DFT results

DFT (PBEsol) predicts that Cu replacing Pt in tetragonal Ru5Pt4 (I4/mmm, #139) (sublattice concentration 1/12) has a density of states within about 0.4 eV of the Fermi level of 0.987 states/eV per atom.